Simulation summary

Ta2Nb4AsP5 (#8), neutral As_i, 36 atoms per supercell | optB88-vdW | calculated occupied-unoccupied gap: 0.000 eV
TaMoN2 (#164), (10-10) face, 5.0 Å thick film | vdW-DF | work function φ: 4.39 eV